DFT results

Task: estimate the RPBE result for an isolated Ni atom adsorbed at the B-type ledge of Pt(111) (triangular microfacet geometry) (remark: the same calculation in r2SCAN+rVV10 missed its lab check on barriers).
Answer: energy barrier for adatom hops across the upper terrace 0.239 eV, Ed for hopping along the lower side of the step edge 0.286 eV, energy barrier for an adatom at the upper step edge to hop down to the lower terrace 0.530 eV, additional step-edge barrier for hopping down, taken as descent saddle energy minus terrace saddle energy 0.286 eV, descent saddle-point energy for the exchange mechanism, relative to the upper-edge adsorption site 0.650 eV and additional step-edge barrier for exchange descent, taken as descent saddle energy minus terrace saddle energy 0.406 eV

Task: estimate the GGA-PBEsol result for an isolated Mn atom adsorbed at the B-type ledge of Al(111) (triangular microfacet geometry) (remark: the same calculation in r2SCAN+rVV10 missed its lab check on barriers; the adatom is metastable, as it's lower once it enters or rearranges the surface; it may sink or react before it hops).
Answer: energy barrier for adatom hops across the upper terrace 0.104 eV and Ed for hopping along the lower side of the step edge 0.401 eV

Q: What does GGA-PBEsol give for Mo adatom at a close-packed V(110) step (remark: the same calculation in r2SCAN+rVV10 missed its lab check on barriers; the adatom is metastable, as it's lower once it enters or rearranges the surface)?
A: The energy barrier for adatom hops across the upper terrace is 0.227 eV, the Ed for hopping along the lower side of the step edge is 0.231 eV, the energy barrier for an adatom at the upper step edge to hop down to the lower terrace is 1.498 eV, the additional step-edge barrier for hopping down, taken as descent saddle energy minus terrace saddle energy is 1.230 eV, the descent saddle-point energy for the exchange mechanism, relative to the upper-edge adsorption site is 0.069 eV and the additional step-edge barrier for exchange descent, taken as descent saddle energy minus terrace saddle energy is -0.199 eV.

Q: What does GGA-PBEsol give for a lone Al adatom at a square-microfaceted A step on Zn(0001) (remark: the same calculation in r2SCAN+rVV10 missed its lab check on barriers; the adatom is metastable, as it's lower once it enters or rearranges the surface)?
A: The energy barrier for adatom hops across the upper terrace is 0.025 eV, the Ed for hopping along the lower side of the step edge is 0.178 eV, the energy barrier for an adatom at the upper step edge to hop down to the lower terrace is 0.128 eV, the additional step-edge barrier for hopping down, taken as descent saddle energy minus terrace saddle energy is 0.102 eV, the descent saddle-point energy for the exchange mechanism, relative to the upper-edge adsorption site is 0.019 eV and the additional step-edge barrier for exchange descent, taken as descent saddle energy minus terrace saddle energy is -0.006 eV.